Simulation summary

Ba2HfS2Se2 (I4/mmm), (100) surface, 9.8 Å film by HSE06 hybrid DFT -> surface energy σ 0.49 J/m^2
FeMo₂Ta₃ (110) (No. 123), 6.7 Å thick layer by DFT (PBEsol) -> surface energy σ 2.96 J/m^2
CrV₅ (101̄0) (No. 194), 4.3 Å thick layer by r2SCAN meta-GGA -> surface energy σ 2.74 J/m^2
LaPtPdIn (R3m), (11-20) surface, 4.6 Å film by r2SCAN meta-GGA -> surface energy σ 1.07 J/m^2
BiCdClS₂ (010) (No. 12), 7.9 Å thick layer by DFT (PBEsol) -> surface energy σ 0.33 J/m^2
Bi₂GeZr₆ (101̄0) (No. 189), 6.6 Å thick layer by r2SCAN meta-GGA -> surface energy σ 1.33 J/m^2
MgZr3Rh4 (R-3m), (11-20) surface, 11.4 Å film by HSE06 hybrid DFT (remark: doubtful: it includes the strain energy of another functional's geometry) -> surface energy σ 1.49 J/m^2
La3PSe2 (C2/m), (010) surface, 6.4 Å film by DFT (PBEsol) -> surface energy σ 1.27 J/m^2
manganese disilicide (MnSi₂) (No. 139), (001) slab, 14.6 Å thick layer by HISS (remark: doubtful: it includes the strain energy of another functional's geometry) -> surface energy σ 1.41 J/m^2
Pt₂SnY (101̄0) (No. 194), 7.8 Å thick layer by DFT (PBEsol) -> surface energy σ 1.78 J/m^2
Ag₇Pd₅ (100) (No. 12), 12.9 Å thick layer by DFT (PBEsol) -> surface energy σ 1.40 J/m^2
AgAl₃Ge₂Y₃ (101̄0) (No. 189), 18.1 Å thick layer by BLYP (remark: doubtful: it includes the strain energy of another functional's geometry) -> surface energy σ 0.66 J/m^2
Au₄NiSn₁₀ (0001) (No. 166), 19.9 Å thick layer by DFT (PBEsol) -> surface energy σ 0.43 J/m^2
In₄NP₃ (112̄0) (No. 156), 8.0 Å thick layer by r2SCAN meta-GGA -> surface energy σ 0.49 J/m^2
RbIF (I4/mmm), (101) surface, 8.1 Å film by DFT-LDA (remark: doubtful: it includes the strain energy of another functional's geometry) -> surface energy σ 0.19 J/m^2
ScNb2O6 (P21/c), (010) surface, 4.8 Å film by r2SCAN meta-GGA -> surface energy σ 1.10 J/m^2
Al₂Cu₄Sr₃ (110) (No. 12), 8.0 Å thick layer by HISS (remark: doubtful: it includes the strain energy of another functional's geometry) -> surface energy σ 0.92 J/m^2
AgMgZn₂ (100) (No. 119), 6.1 Å thick layer by DFT-LDA (remark: doubtful: it includes the strain energy of another functional's geometry) -> surface energy σ 1.08 J/m^2
Ba₂Pt₃Zn₆ (101̄0) (No. 189), 20.3 Å thick layer by r²SCAN+SOC (remark: doubtful: it includes the strain energy of another functional's geometry) -> surface energy σ 0.71 J/m^2
Fe₄RhZr₅ (110) (No. 123), 8.9 Å thick layer by HSE03 (remark: doubtful: it includes the strain energy of another functional's geometry) -> surface energy σ 1.62 J/m^2
NaPoSe₂ (101) (No. 141), 5.3 Å thick layer by DFT (PBEsol) -> surface energy σ 0.32 J/m^2
TiRh5Zn2 (I4/mmm), (100) surface, 7.8 Å film by HSE12 (remark: doubtful: it includes the strain energy of another functional's geometry) -> surface energy σ 2.24 J/m^2
BaZnAl2 (R-3m), (11-20) surface, 4.3 Å film by r²SCAN+D3(BJ)-ATM -> surface energy σ 0.78 J/m^2
Fe₂Pd₅Pt₂ (001) (No. 12), 7.8 Å thick layer by r2SCAN meta-GGA (remark: doubtful: it includes the strain energy of another functional's geometry) -> surface energy σ 1.92 J/m^2
AgAuGe₂La (100) (No. 119), 4.4 Å thick layer by r2SCAN meta-GGA -> surface energy σ 1.07 J/m^2
TiV₅ (110) (No. 12), 3.6 Å thick layer by r²SCAN+rVV10 (remark: doubtful: it includes the strain energy of another functional's geometry) -> surface energy σ 2.93 J/m^2
Hg₃STe₂ (100) (No. 36), 6.7 Å thick layer by HSE06 hybrid DFT (remark: doubtful: it includes the strain energy of another functional's geometry) -> surface energy σ 0.11 J/m^2
Cu4Si (I4/m), (110) surface, 4.0 Å film by DFT (PBEsol) -> surface energy σ 1.92 J/m^2
Au₂CuNi₃Sn₆ (101̄0) (No. 162), 12.2 Å thick layer by SevenNet-l3i5 (machine-learned potential) -> surface energy σ 0.75 J/m^2
AuAsTe (C2/m), (100) surface, 22.9 Å film by PET-OMat-S (machine-learned potential) -> surface energy σ 0.43 J/m^2
Ga₂MgZn₆ (010) (No. 71), 3.7 Å thick layer by r2SCAN meta-GGA -> surface energy σ 1.02 J/m^2
C₂Mo₃N₂Zr (010) (No. 12), 4.4 Å thick layer by r2SCAN meta-GGA -> surface energy σ 2.70 J/m^2